Calculated properties

Experiment gives Cu2MgSnS4 (I-42m) a band gap of 1.6 eV. At the hybrid DFT (HSE06) level, stannite-type Cu₂MgSnS₄ shows a calculated direct gap Eg,dir of 1.519 eV.